First-principles data

Formula	Space group	Method	Result
(102)-oriented defect chalcopyrite HgGa₂Se₄ surface	-	r²SCAN+rVV10	E_surf 0.6 J m-2
GdZn	Pm-3m	r2SCAN meta-GGA	bulk modulus B 61 GPa
Zr₃RuO	Cmcm	DFT-LDA	formation energy -1.5 eV/atom
NbAlB₄	P6/mmm	r²SCAN+rVV10	shear modulus μ 189 GPa; Young's modulus E 447 GPa
Cs₄ZnP₂	R3̄m	r2SCAN meta-GGA	formation energy -0.5 eV/atom
MnCo₂Al₄	R3̄m	r2SCAN meta-GGA	density 5.03 g/cc; formation energy ΔE_cp relative to the most competing phases 21 meV per atom; cohesion energy 4.28 eV/atom; DOS at the Fermi level 0.33 per eV per atom
Sm₂Co₅Ga₂	R3̄m	r2SCAN meta-GGA	atomic volume 15 Å^3/atom
YBiS₃	P2₁/m	r²SCAN+rVV10	atomic volume 27 Å^3/atom